crystal	method	energy from the start [eV]
Si: silicon with 1 As and 1 B added, and 1 Si removed, in charge state +1, structure 652f8d	PBEsol	-0.05